Simulation summary

HfSSe (P-3m1), sheet, 4 layers by LDA (VWN) → theoretical lowest direct band-gap energy E_dir 1.381 eV
ordered In0.6Al0.4P0.8As0.2 (Cm), neutral Al-site vacancy (site 1 of 2), relative to the pure elements, supercell of 30 atoms by DFT (PBE) (remark: doubtful: it includes the strain energy of another functional's geometry) → E_f 3.61 eV